Simulation summary

## amorphous Hf43Al26Zr26Y5 oxynitride with 46% N
r²SCAN+rVV10 results
remark: a learned potential made the glass
density: 7.187 g/cm³
modulus of elasticity in tension: 160 GPa
mean cation coordination number: 5.58
mean bond length ⟨d⟩: 2.101 Å
formation energy relative to the pure elements: -2.62 eV/atom

## a-Al2O3-HfO2 (40.8 mol% Al2O3, balance HfO2)
r²SCAN+rVV10 results
remark: a learned potential made the glass
density: 6.390 g/cm³
modulus of elasticity in tension: 170 GPa
mean cation coordination number: 5.42
mean bond length ⟨d⟩: 1.959 Å
formation energy relative to the pure elements: -3.45 eV/atom

## a-C51O10Si39 (mass density 2.699 g cm⁻³)
r²SCAN+rVV10 results
remark: a learned potential made the glass
modulus of elasticity in tension: 240 GPa
mean bond length ⟨d⟩: 1.828 Å
formation energy relative to the pure elements: -0.101 eV/atom
pressure: -5.3 GPa

## a-Hf0.69La0.31OxNy (N/(N+O) = 0.33)
r²SCAN with HSE06's shift results
remark: a learned potential made the glass
theoretical Tauc gap: 3.60 eV
refractive index n at λ = 633 nm: 2.299

## amorphous Si46S40Te14
r²SCAN results
remark: a learned potential made the glass
static relative permittivity: 7.19

## amorphous Ga49Sn27In17Zn7 oxide
r²SCAN results
remark: a learned potential made the glass
static relative permittivity: 13.2

## amorphous Sn67In17Ge9Si7 oxide
r²SCAN results
remark: a learned potential made the glass
static relative permittivity: 13.7

## a-ZnO-HfO2-Ga2O3 (31.5 mol% HfO2 and 12.4 mol% Ga2O3, balance ZnO)
r²SCAN with HSE06's shift results
remark: a learned potential made the glass
refractive index n at λ = 633 nm: 1.995

## amorphous Y2O3-doped SiO2 (21.2 mol% Y2O3)
HSE06 results
remark: a learned potential made the glass
theoretical band gap including tail states: 5.79 eV

## amorphous Zr54Hf38Ba8 oxynitride with 25% N
r²SCAN+rVV10 results
remark: a learned potential made the glass
density: 7.061 g/cm³
modulus of elasticity in tension: 131 GPa
mean cation coordination number: 6.24
mean bond length ⟨d⟩: 2.208 Å
formation energy relative to the pure elements: -3.12 eV/atom

## a-HfO2-SrO (47 mol% SrO, balance HfO2)
r²SCAN+rVV10 results
remark: a learned potential made the glass
density: 6.837 g/cm³
modulus of elasticity in tension: 83.5 GPa
mean cation coordination number: 6.13
mean bond length ⟨d⟩: 2.321 Å
formation energy relative to the pure elements: -3.52 eV/atom

## a-Si0.79B0.21OxNy (N/(N+O) = 0.18)
r²SCAN+rVV10 results
remark: a learned potential made the glass
density: 2.265 g/cm³
modulus of elasticity in tension: 78.5 GPa
mean cation coordination number: 3.76
mean bond length ⟨d⟩: 1.607 Å
formation energy relative to the pure elements: -2.48 eV/atom

## a-Hf0.65Ti0.35O2
r²SCAN+rVV10 results
remark: a learned potential made the glass
density: 7.754 g/cm³
modulus of elasticity in tension: 147 GPa
mean cation coordination number: 6.27
mean bond length ⟨d⟩: 2.058 Å
formation energy relative to the pure elements: -3.58 eV/atom

## amorphous Si90B10 oxynitride with 68% N
r²SCAN results
remark: a learned potential made the glass
static relative permittivity: 7.00

## amorphous In59Zn22Si19 oxide
r²SCAN+rVV10 results
remark: a learned potential made the glass
density: 5.816 g/cm³
modulus of elasticity in tension: 96.2 GPa
mean cation coordination number: 5.02
mean bond length ⟨d⟩: 2.047 Å
formation energy relative to the pure elements: -2.00 eV/atom

## amorphous Zr48La37Hf15 oxide
r²SCAN+rVV10 results
remark: a learned potential made the glass
density: 6.347 g/cm³
modulus of elasticity in tension: 117 GPa
mean cation coordination number: 6.61
mean bond length ⟨d⟩: 2.273 Å
formation energy relative to the pure elements: -3.73 eV/atom